Calculated properties

hybrid DFT (HSE06) gives Zn-site Ga (GaZn) (4-fold site) in Sr3Pt4Zn4 in C2/m (site fraction 1/12) a DOS near EF (about ±0.4 eV) of 0.301 states/eV per atom.
SCAN+rVV10 predicts that W substituting for Hf in MgHf2Ni9 in P4/mmm (1 in 8) has a DOS near EF (about ±0.4 eV) of 0.465 states/eV per atom, a spin polarization around the Fermi energy of -36.41 %, a net spin magnetic moment per cell of 3.59 μ_B and a largest on-site spin moment of 0.484 μ_B.
r2SCAN+rVV10 gives a neutral missing Ca atom (VCa) in CaNi3O4 in Pm-3n (32 atoms per supercell) a DOS near EF (about ±0.4 eV) of 0.265 states/eV per atom, a spin polarization around the Fermi energy of -21.01 %, a net spin magnetic moment per cell of 3.021 μ_B and a largest on-site spin moment of 0.298 μ_B.
WC gives NbNi7 in P-6m2 (remark: doubtful: the average over energy may be far from the value at the Fermi level itself, and can even change the other way) a DOS near EF (about ±0.4 eV) of 1.436 states/eV per atom.
HISS gives Zn-site In (InZn) in Sc3Co2Zn3 in P31m (site fraction 1/9) (remark: doubtful: it relaxed to a cell whose proportions differ from the given one's by over 8%) a DOS near EF (about ±0.4 eV) of 0.421 states/eV per atom.
TM gives P-site B (BP) in SrScP in P4/nmm (site fraction 1/8) a DOS near EF (about ±0.4 eV) of 0.801 states/eV per atom.
hybrid DFT (HSE06) predicts that Ge-site Al (AlGe) in YZrGe in I4/mmm (site fraction 1/10) has a DOS near EF (about ±0.4 eV) of 0.858 states/eV per atom.
HSE12s predicts that NiCu2Al2 in R3m has a DOS near EF (about ±0.4 eV) of 0.307 states/eV per atom.
hybrid DFT (HSE06) gives a neutral missing N atom (VN) in Ca3N in P6_3/mcm (24 atoms per supercell) a DOS near EF (about ±0.4 eV) of 0.475 states/eV per atom.
r2SCAN+rVV10 predicts that Hf-site Mg (MgHf) (15-fold site) in Hf5Si3 in P6_3/mcm (site fraction 1/20) has a DOS near EF (about ±0.4 eV) of 0.444 states/eV per atom.
DFT (r2SCAN) predicts that Mo-site W (WMo) in Ta5Mo in P-3m1 (site fraction 1/6) has a DOS near EF (about ±0.4 eV) of 1.069 states/eV per atom.
N12 gives γ-Nb4N3 a DOS near EF (about ±0.4 eV) of 0.418 states/eV per atom.
DFT (r2SCAN) gives Sr2AgCu3Sb4 in P-4m2 a DOS near EF (about ±0.4 eV) of 0.294 states/eV per atom.
DFT (PBEsol) gives Te-site S (STe) (site 2 of 2) in Nb2Te in C2/m (site fraction 1/12) a DOS near EF (about ±0.4 eV) of 0.620 states/eV per atom.
DFT (PBEsol) predicts that Cr-site Sb (SbCr) in CrN in I4/mmm (site fraction 1/16) has a DOS near EF (about ±0.4 eV) of 0.601 states/eV per atom, a spin polarization around the Fermi energy of 6.70 %, a net spin magnetic moment per cell of 2.774 μ_B and a largest on-site spin moment of 2.087 μ_B.
DFT (r2SCAN) predicts that a neutral Bi vacancy in Au2Ag2SnBi in I4mm (30-atom cell) has a DOS near EF (about ±0.4 eV) of 0.341 states/eV per atom.
HSE12s predicts that Hf-site Nb (NbHf) (site 2 of 3) in Hf3Ti3C2N4 in P3m1 (site fraction 1/12) has a DOS near EF (about ±0.4 eV) of 0.244 states/eV per atom.
DFT (LDA) gives Ca4IrCu in C2/c a DOS near EF (about ±0.4 eV) of 0.539 states/eV per atom.
DFT (r2SCAN) predicts that Cu-site Pd (PdCu) (6-fold site) in ScCu5 in P6/mmm (dopant: Pd, 3.33%) has a DOS near EF (about ±0.4 eV) of 0.522 states/eV per atom.
MS1 gives ScRh6As4 in P-6m2 a DOS near EF (about ±0.4 eV) of 0.516 states/eV per atom.
hybrid DFT (HSE06) gives a neutral missing Nb atom (VNb) (site 5 of 5) in TaNb14Sb in P4/mmm (32 atoms per supercell) a DOS near EF (about ±0.4 eV) of 0.874 states/eV per atom.
BEEF-vdW predicts that Y3Cu9ZnGa5 in R32 (dopant pair: middle) has a DOS near EF (about ±0.4 eV) of 0.493 states/eV per atom.
DFT (LDA) predicts that Zr-site Cd (CdZr) in CrB-type ZrSi (dopant: Cd, 8.33%) has a DOS near EF (about ±0.4 eV) of 0.405 states/eV per atom.
HSEsol predicts that LaYIr2P2O2 in P4mm has a DOS near EF (about ±0.4 eV) of 0.234 states/eV per atom.
hybrid DFT (HSE06) gives Al-site In (InAl) in AuAl in P-6m2 (dopant: In, 5.56%) a DOS near EF (about ±0.4 eV) of 0.263 states/eV per atom.
MS0 gives TiMo5IrAg in Pmm2 a DOS near EF (about ±0.4 eV) of 0.932 states/eV per atom.
BEEF-vdW gives CuFe2S3 in Pnma a DOS near EF (about ±0.4 eV) of 0.707 states/eV per atom.
DFT (r2SCAN) predicts that Ca2Al3Si4 in P2_1 has a DOS near EF (about ±0.4 eV) of 0.330 states/eV per atom.
optB86b-vdW gives Zn-site Mg (MgZn) (next to 4 Au, 4 Ir and 6 Zn) in Ir2AuZn3 in P4/mmm (site fraction 1/12) a DOS near EF (about ±0.4 eV) of 0.364 states/eV per atom.
hybrid DFT (HSE06) predicts that TaW3Mo2 in P4/mmm has a DOS near EF (about ±0.4 eV) of 0.342 states/eV per atom.
DFT (PBEsol) gives Si-site Zn (ZnSi) (site 2 of 4) in Pd3NiSi4 in Pm (site fraction 1/16) a DOS near EF (about ±0.4 eV) of 0.268 states/eV per atom.
DFT (r2SCAN) predicts that a neutral Y-on-Mg antisite (next to 4 Mg and 4 Y) in Mg2YAu in F-43m (32-atom cell) has a DOS near EF (about ±0.4 eV) of 0.379 states/eV per atom.